Computed values

formula	symmetry	theory	volume [Å³ per atom]
monoclinic Y3Ga2Ge2	C2/m, No. 12	HSEsol	22
tetragonal Hf8Ni3Ge	P422, No. 89	PBEsol	18